First-principles data

When CePd₂In (space group P6₃/mmc) is calculated with r2SCAN, the shear modulus G is 31 GPa and the Young's modulus E is 84 GPa.
When LaSc₃Te₆ (space group P2₁/c) is calculated with r²SCAN+rVV10, the density is 5.53 g cm⁻³, the energy above the lowest-energy combination of other phases is 12 meV/atom and the atomisation energy per atom is 4.74 eV/atom.
We ran GW (G₀W₀@r²SCAN) on Ca₂Ni₃O₈ (space group C2/m) (start: r²SCAN) and found that its calculated band gap Eg is 2.00 eV.
We ran r2SCAN on the Ga₂GeTe(101) surface (space group I-42d) (remark: may be polar) and found that its γ_surf is 0.70 J/m2.
When chalcopyrite CuGaS₂ is calculated with r2SCAN, the density is 4.41 g cm⁻³, the energy above the lowest-energy combination of other phases is -69 meV/atom and the atomisation energy per atom is 3.86 eV/atom. As measured, it has a density of 4.45 g/cm³ (single crystal).
We ran r2SCAN on the ThRu₃B₂(21-31) surface (space group P6/mmm) and found that its WF is 3.79 eV.
When zinc-blende InAs (space group F-43m) is calculated with HSE06 with spin-orbit coupling where it matters, averaged at 300 K, over all directions, the average hole effective mass (HSE06) is 0.45 m_e. In experiments on it, the hole mass is 0.41 m_e (zincblende, 300 K).
When CaFeReO₆ (space group Pc) is calculated with HSE06 (on a learned potential's structures, which DFT didn't relax again where its forces were small, with any size correction from that potential's own relaxations, and in HSE06's lattice), the HSE06 migration barrier of interstitial H along the lowest-energy path is 1.30 eV.
When Ir3Si5 (space group P21/c) is calculated with HSE06, the calculated band gap Eg is 1.50 eV. As measured, Ir3Si5 (P21/c) has a band gap of 1.2 eV (direct, optical).
When the Zr₂ZnAs(100) surface (space group P2₁/m) is calculated with PET-MAD, on structures that it relaxed and DFT didn't (remark: on (100), C next to Zr, O to Zn and Zr), the CO dissociation barrier from the adsorbed state, with energies and relaxed structures from a machine-learned interatomic potential is 0.21 eV.
We ran r2SCAN on Li24FeNb7O28 (space group P1) and found that its volume is 9.8 A^3/atom.
When ScCoSi (space group P4/nmm) is calculated with r2SCAN, the calculated band gap Eg is 0.00 eV.
We ran r2SCAN on RaV₂O₆ (space group Pnma) and found that its bulk modulus is 50 GPa.
We ran r2SCAN on the K₄ZnP₂(10-11) surface (space group R-3m) and found that its γ_surf is 0.23 J/m2.
When Y₆Ni₂Hg (space group Immm) is calculated with r2SCAN, the shear modulus G is 22 GPa and the Young's modulus E is 59 GPa.
We ran r2SCAN on the (101) surface of RbAg15Ga16Se24S8 (space group P1) (remark: perhaps lowered by a distortion) and found that its γ_surf is 0.47 J/m2.
When the W₂B(001) surface (space group I4/mcm) (slab: large) is calculated with RPBE, the O adsorption energy (RPBE) is -1.71 eV.
When the Li₂Tl₂GeTe₄(010) surface (space group Ibam) (atoms: as cut) is calculated with r²SCAN+rVV10, the ionization potential (semilocal DFT) is 3.78 eV and the semilocal electron affinity χ = E_vac − EC is 3.17 eV.
When AgCd2InSe4 (space group I-42m) is calculated with HSE06, the calculated band gap Eg is 1.18 eV.
When LiDy₂Pd₅ (space group I4/mmm) is calculated with r2SCAN, the density is 10.57 g cm⁻³, the energy above the lowest-energy combination of other phases is -25 meV/atom and the N(EF) is 0.17 per eV per atom.
We ran r2SCAN on Sc15In32SbO72 (space group P3) and found that its volume is 12.5 A^3/atom.
We ran an optimally tuned hybrid (PBE-based) on ZnInAsTe (space group R3m) and found that its tuned short-range exact-exchange admixture is 30.8 % and its spread of the WF selected for tuning is 3.50 Å².
When AgSbS (space group Pnma) is calculated with HSE06, the calculated Eg (direct) is 0.87 eV and the calculated fundamental gap including spin–orbit effects is 0.76 eV.
When Li₆Ba₂Mg (space group C2/m) is calculated with r2SCAN, the shear modulus G is 5 GPa and the Young's modulus E is 14 GPa.
When Sr₅Sn₂P₆ (space group Pbam) is calculated with HSE06, the calculated band gap Eg is 1.02 eV.
When the Si_{Bi} defect in BiSbSe₃ (space group Pnma) is calculated with the study of a defect in HSE06 (with r²SCAN+rVV10's lattice and size correction), the HSE06 donor charge transition level below the conduction band minimum is 0.32 eV, the EA − E_VBM of the defect (HSE06) is 1.11 eV and the HSE06 ionization energy of the deepest defect level, measured from the nearer band edge is 0.68 eV.
When TaNb₂O₇F (space group Cmmm) is calculated with HSE06, the enthalpy of formation is -2.87 eV/atom.
We ran HSE06 on K₂UO₄ (space group I4/mmm) and found that its calculated band gap Eg is 3.92 eV.
When CdZnSi₂Sb₄ (space group I-4) is calculated with HSE06, the calculated band gap Eg is 0.98 eV.
When RbAuO₂ (space group Cmcm) is calculated with HSE06, the calculated band gap Eg is 3.29 eV.
When Hf₅Al₂C₃ (space group R-3m) is calculated with PBEsol, the net magnetization is 0.00 μB per atom.
We ran r2SCAN on the (01-12) surface of CaZr(BO3)2 (space group R-3) and found that its IP is 7.77 eV.